Simulation summary

At the DFT (LDA) level, B4N3P in P-6m2 (remark: doubtful: it includes the strain energy of another functional's geometry) shows an E_f of -0.41 eV atom⁻¹.
According to MACE-MPA-0 (machine-learned potential), CuPt-ordered GaP0.5As0.5 has an E_f of -0.39 eV atom⁻¹.
According to PBE+U, GdAu3Ge in P4/nmm has an E_f of -0.47 eV atom⁻¹.
According to DFT (PBEsol), Li2IrGa in F-43m has an E_f of -0.36 eV atom⁻¹.
At the DFT (PBE) level, KAu5 in P6/mmm shows an E_f of -0.23 eV atom⁻¹.
According to DFT (PBE), Sr2HfRuO6 in C2/m has an E_f of -2.61 eV atom⁻¹.
At the PBE+D3(BJ) level, SnGeSiN4 in Pm (remark: doubtful: it includes the strain energy of another functional's geometry) shows an E_f of -0.30 eV atom⁻¹.
At the PET-OMat-S (machine-learned potential) level, InGaP2 in P3m1 shows an E_f of -0.29 eV atom⁻¹.
At the PBE+D3(BJ) level, WReSSe3 in P3m1 shows an E_f of -0.42 eV atom⁻¹.
At the PW91 level, Y2TaNbO8 in C2 (remark: doubtful: it includes the strain energy of another functional's geometry) shows an E_f of -3.29 eV atom⁻¹.
At the DFT (r2SCAN) level, WPI in P-6m2 (remark: doubtful: it includes the strain energy of another functional's geometry) shows an E_f of 0.40 eV atom⁻¹.
At the PBE+U level, EuNi2Cd9 in P6/mmm shows an E_f of -0.09 eV atom⁻¹.
At the DFT (PBE) level, ordered Sn0.5Ge0.5O2 in P-421m shows an E_f of -1.43 eV atom⁻¹.
According to MACE-MPA-0 (machine-learned potential), CuGaBS4 in I-4 has an E_f of -0.39 eV atom⁻¹.
At the PET-MAD-S 1.6 (machine-learned potential) level, TaMoRe2 in P2/m shows an E_f of -0.10 eV atom⁻¹.
At the DFT (PBE) level, Hf5SiN8 in I-4 (remark: doubtful: it includes the strain energy of another functional's geometry) shows an E_f of -1.38 eV atom⁻¹.
At the MACE-MPA-0 (machine-learned potential) level, Fe3Ag2Co3Ga2 in P4mm shows an E_f of 0.02 eV atom⁻¹.
At the DFT (PBEsol) level, Ta3VC4 in Pm-3m shows an E_f of -0.60 eV atom⁻¹.
At the PET-MAD-S 1.6 (machine-learned potential) level, InAlSb2 in P-4m2 shows an E_f of -0.24 eV atom⁻¹.
According to DFT (r2SCAN), FeAu2Ni in P4/mmm (remark: not the ground state; doubtful: it includes the strain energy of another functional's geometry) has an E_f of 0.13 eV atom⁻¹.
According to DFT (PBE), ordered PtGe0.4Si0.6 in C2/m (remark: doubtful: it includes the strain energy of another functional's geometry) has an E_f of -0.35 eV atom⁻¹.
According to DFT (PBE), rutile VO2 in P42/mnm (spins ferromagnetic) has an E_f of -2.52 eV atom⁻¹. Experimentally, VO2 (tetragonal, P42/mnm) has a formation enthalpy of -713 kJ/mol, or -2.46 eV/atom.
At the DFT (PBE) level, HfMoCN in R3m shows an E_f of -0.76 eV atom⁻¹.
According to WC, orthorhombic SrZrO3 in Pnma (remark: doubtful: it includes the strain energy of another functional's geometry) has an E_f of -3.38 eV atom⁻¹. As measured, it has a formation enthalpy of -422.6 kcal/mol (298 K).
According to DFT (LDA), Fe9Pt2Pd in P4/mmm has an E_f of 0.04 eV atom⁻¹.
At the DFT (r2SCAN) level, NaBaNbBiO6 in F-43m shows an E_f of -2.33 eV atom⁻¹.
According to SevenNet-0 (machine-learned potential), RuAg in P4/mmm has an E_f of 0.60 eV atom⁻¹.
At the DFT (PBE) level, CaTiO3 in R3m shows an E_f of -3.11 eV atom⁻¹. As measured, CaTiO3 (Pnma) has a formation enthalpy of -1660.6 kJ/mol (298 K).
At the DFT (PBEsol) level, BaNbMnBi2 in I-4m2 shows an E_f of -0.11 eV atom⁻¹.
At the AM05 level, B1 YBi shows an E_f of -0.95 eV atom⁻¹. When it is measured, the formation enthalpy is -44 kcal/mol (NaCl type).
At the rev-vdW-DF2 level, Mo2W2Se5Te3 in P3m1 shows an E_f of -0.41 eV atom⁻¹.
According to PET-OMat-S (machine-learned potential), MoNb in P4/mmm has an E_f of 0.22 eV atom⁻¹.